{"formula": "amorphous InGaZnO4 network", "case": "reaction Zn-O + H2O → Zn-OH + H-O of one molecule with one Zn-O bond, at one 1.89 Å bond picked as typical, with the attacked Zn bonded to 4 O, and the leaving O to 2 Ga and 1 Zn at angles of 114° and 128° to the bond, before the molecule comes", "xc": "r2SCAN+rVV10", "remark": "a learned potential made the glass", "Bader atomic charge Q of the attacked zinc centre [e]": 1.29, "Bader charge q(O) of the leaving atom [e]": -1.29}